| Compound | Space group | Theory | Calculated smallest direct gap [eV] |
|---|---|---|---|
| Pb2HfZrO6 | P4/mmm | LDA | 2.322 |